Crystal  Space group  System  Theory  Result
orthorhombic CuSrO2  -  Si incorporated on the Cu sublattice (SiCu), 1/8 substitution  r2SCAN meta-GGA  lattice constant a 3.724 Å; lattice constant b 15.67 Å; lattice constant c 3.962 Å; mean distance from the doped site to its 4 nearest neighbours 1.635 Å; change in volume per atom 1.405 %
Cd5MgS6  R3, rhombohedral  -  r2SCAN meta-GGA  lattice constant a 7.167 Å; lattice constant c 20.16 Å
AlCsTe2  I4/mcm, tetragonal  Ge incorporated on the Al sublattice (GeAl), 1/8 substitution  r2SCAN meta-GGA  lattice constant a 9.222 Å; lattice constant c 7.190 Å; mean distance from the doped site to its 4 nearest neighbours 2.774 Å; change in volume per atom 0.446 %
FeCoSi  P-62m  -  r2SCAN meta-GGA  lattice constant a 5.914 Å; lattice constant c 3.377 Å